DFT results

Crystal	Symmetry	Theory	Electronic density of states near the Fermi level (within about 0.4 eV) [states/eV per atom]	Mixing enthalpy with respect to Pmm2 Sn2GeSi5 and Pmm2 C2GeSi5 [meV/atom]
orthorhombic SnCGeSi5	Pmm2	rev-vdW-DF2	0.116	141.6